Calculated properties

zinc-blende GaAs (F-43m), Bi on Ga's site, charge 0, atom: As with 3 Ga at 2.42 to 2.43 Å and 1 Bi at 2.79 Å, 2.8 Å from the defect / r2SCAN meta-GGA / ground-state partial charge on arsenic from Bader analysis -0.69 e / defect-induced change in the Bader charge on arsenic -0.02 e